Computed values

OsTeSe (No. 31), on the lattice of FeTeSe | r2SCAN50 | calculated smallest direct gap 3.722 eV
Cs2AgI (No. 160) | PBEsol | elastic Debye temperature 79.94 K